First-principles data

[r²SCAN+U] monoclinic Li₄CrAsO₆ in C2, no. 5: Vzz at the Cr nucleus = 1.25 ×10²¹ V/m², EFG asymmetry parameter η at the Cr site = 0.20, abs(CQ) for Cr = 4.55 MHz, maximum chromium nuclear quadrupole resonance (NQR) frequency = 2.29 MHz, Vzz at the As nucleus = -1.23 ×10²¹ V/m², EFG asymmetry parameter η at the As site = 0.55
[r2SCAN meta-GGA] Ag2In3Sn4 in C2/m: Vzz at the Ag nucleus = 1.96 ×10²¹ V/m², EFG asymmetry parameter η at the Ag site = 0.78
[r²SCAN+rVV10] monoclinic Ca₃La₂UP₆ in C2/m, no. 12: Vzz at the La nucleus = 4.85 ×10²¹ V/m², EFG asymmetry parameter η at the La site = 0.07, abs(CQ) for La = 24.1 MHz, maximum lanthanum nuclear quadrupole resonance (NQR) frequency = 5.17 MHz
[r2SCAN meta-GGA] hexagonal Sc₃Co₂RuSn₃ in P6̄2m, no. 189: Vzz at the Sn nucleus = 16.0 ×10²¹ V/m², EFG asymmetry parameter η at the Sn site = 0.09
[r²SCAN+rVV10] monoclinic K₂HgPt(CN)₆·2H₂O in P2₁/c, no. 14: Vzz at the K nucleus = -1.71 ×10²¹ V/m², EFG asymmetry parameter η at the K site = 0.74, abs(CQ) for K = 2.49 MHz, maximum potassium nuclear quadrupole resonance (NQR) frequency = 1.35 MHz, Vzz at the O nucleus = -14.5 ×10²¹ V/m², EFG asymmetry parameter η at the O site = 0.81
[r2SCAN meta-GGA] tetragonal Hf₅MoZn₄ in P4/mmm, no. 123: Vzz at the Mo nucleus = 11.2 ×10²¹ V/m², EFG asymmetry parameter η at the Mo site = 0.00, abs(CQ) for Mo = 5.95 MHz, maximum molybdenum nuclear quadrupole resonance (NQR) frequency = 1.78 MHz